Computed values

Crystal; Space group; Functional; Remark; Calculated band gap [eV]
CsK2CrO4; I-42m; r2SCAN+U; -; 0.51
triclinic C10H7N3; P-1; r2SCAN+rVV10; -; 2.58
monoclinic Ba6Sc2Al4O15; P2/c; HSE06 hybrid DFT; -; 5.37
triclinic C10H12ClNO3S; P-1; HSE06 hybrid DFT; -; 4.80
orthorhombic Rb2LiCl3; Cmcm; HSE06 hybrid DFT; -; 6.58
rhombohedral CaSc2Au4Al; R-3m; r2SCAN meta-GGA; -; 0.00
rhombohedral RbNdSe2; R-3m; HSE06 hybrid DFT; 4f levels left out; 2.65
La3Ni4Sn2; C2/m; r2SCAN meta-GGA; -; 0.00
monoclinic LiHoW2O8; P2/c; HSE06 hybrid DFT; 4f levels left out; 5.10
trigonal InSnAsSe; P3m1; r2SCAN+rVV10; -; 0.34
monoclinic Ag(VO)2(PO4)2; P21/c; r2SCAN+U; -; 0.69
C14H9IN4O2; P21; HSE06 hybrid DFT; -; 2.64